DFT results

Within Stillinger-Weber (force field), triclinic Cd1 S1 Se2 Zn2 (P1, No. 1) is found to have a vt (polycrystal) of 2.550 km/s and an elastic Debye temperature θD of 296.4 K.